formula & symmetry & method & remark & highest optical phonon frequency at Γ [cm⁻¹] \\
\hline
B1 yttrium nitride & - & DFT (PBEsol) & without LO-TO splitting & 183 \\
Hf$_3$Te$_5$Se & R3 & r2SCAN+rVV10 & without LO-TO splitting & 193 \\